First-principles data

* tetragonal HfH2: PBEsol electronic density of states near the Fermi level (within about 0.4 eV) 0.187 states/eV per atom
* CrFeC2 (P-6m2): BLYP electronic density of states near the Fermi level (within about 0.4 eV) 0.647 states/eV per atom, spin polarisation near the Fermi level 7.00 %, largest local magnetic moment (spin contribution) 1.504 μB